Computed values

Crystal; Case; Theory; Remark; Result
interfacial Zr in the Mo(110)/two-layer graphene coincidence supercell; one solute atom per 1.12 nm², matched at 16:22 surface cells, rotated by 6.2°, graphene strained by -0.1% and -2.6%; rev-vdW-DF2; "not checked against measurements; an idealized interface, with no sites tried inside the graphene"; segregation energy from a substitutional site in bulk Mo (negative if bound) (most stable site) -1.64 eV
Ga at the Mo/TiN coincidence phase boundary, (110) plane of Mo against the N-terminated (111) plane of TiN; substituting on the most open Mo site, one solute atom per 0.98 nm², matched at 14:13 surface cells, rotated by 0.8°, TiN strained by 0.2% and -2.7%; r²SCAN; "not checked against measurements; an idealized interface, with no sites tried inside the TiN"; segregation energy from a substitutional site in bulk Mo (negative if bound) -0.18 eV
Rh at the Σ19 (116) symmetric tilt grain boundary about [1-10] in bcc Mo; substituting on the most open Mo site, one solute atom per 0.61 nm²; r²SCAN; this method missed its lab check; segregation energy from a substitutional site in bulk Mo (negative if bound) -0.69 eV
Ag segregant at the coincidence interface between Mo(110) and β-Si3N4(0001); substituting for Mo 1.1 Å from the interface plane, one solute atom per 1.05 nm², matched at 15:2 surface cells, rotated by 19.5°, Si3N4 strained by 3.6% and 1.5%; r²SCAN; "not checked against measurements; an idealized interface, with no sites tried inside the Si3N4"; segregation energy from a substitutional site in bulk Mo (negative if bound) -0.89 eV
Zn at the coincidence interface of Mo(110) with Ru(0001); substituting on the most compressed Mo site, one solute atom per 1.05 nm², matched at 15:16 surface cells, rotated by 24.7°, Ru strained by 3% and 0.9%; r²SCAN; "not checked against measurements; an idealized interface, with no sites tried inside the Ru"; segregation energy from a substitutional site in bulk Mo (negative if bound) -0.19 eV
Au-decorated Mo(110)–bcc Ta(110) coincidence interface; one solute atom per 0.63 nm², matched at 9:8 surface cells, rotated by 19.5°, Ta strained by 1.1% and 1.1%; r²SCAN; "not checked against measurements; an idealized interface, with no sites tried inside the Ta; an atom of the conductor has entered the other material"; segregation energy from a substitutional site in bulk Mo (negative if bound) (most stable site) -1.01 eV